Calculated properties

crystal & system & theory & remark & result \\
\hline
decomposition of surface-bound SiHI to surface-bound SiI and hydrogen adatom on Mo(321) & - & optB88-vdW//rev-vdW-DF2 & the same calculation in rev-vdW-DF2 missed its lab check & barrier height from the adsorbed reactant to the transition state 0.04 eV \\
an isolated pair of neutral Y and Lu atoms & lowest electronic state found, spin-unrestricted & scalar-relativistic r²SCAN & - & excess of α over β electrons at an interatomic distance of 1.4 Å 4; excess of α over β electrons at an interatomic distance of 1.5 Å 4; excess of α over β electrons at an interatomic distance of 1.6 Å 4; excess of α over β electrons at an interatomic distance of 1.8 Å 4; excess of α over β electrons at an interatomic distance of 2 Å 0.00; excess of α over β electrons at an interatomic distance of 2.2 Å 4 \\
bare Ru(0001) & reaction Ru(EtCp)(NC4H4) → Ru(EtCp)* + NC4H4* (Ru(EtCp)(NC4H4) = (ethylcyclopentadienyl)(pyrrolyl)ruthenium) at a full inhibitor layer of butanethiol (bound by BuSH → C4H9S* + ½ H2; 5.7 per nm²), less one molecule per cell,, 1.57 nm² cell, gas at 10 Pa & transition-state theory on rev-vdW-DF2//r²SCAN+rVV10 & not checked against measurements; an unconfirmed saddle; the inhibitors move aside, over an unknown barrier; the top may be a constrained point on the way into the layer; with estimated vibrations & log10 of the net rate per site in s⁻¹ at 150 °C, for this reaction in the absence of competing ones -28.3; log10 of the net rate per site in s⁻¹ at 250 °C, for this reaction in the absence of competing ones -23.1; log10 of the net rate per site in s⁻¹ at 350 °C, for this reaction in the absence of competing ones -20.7 \\
a free-standing (011) film of 8 cation layers cut from polar orthorhombic (Pca21) ZrO2 & polar axis c, with 3 × (O added as a peroxide) on each face per 38 Å² cell & LDA on r²SCAN+rVV10 geometries & not checked against measurements; includes the effect of the field from its faces' net charge & surface excess energy per unit area relative to the parent crystal and gaseous O$_2$ at 0 K, averaged over both sides 1.819 J m⁻²; E − E$_{ref}$ (ref.: bulk monoclinic P21/c with isolated O$_2$ at 0 K) 577.1 meV per cation \\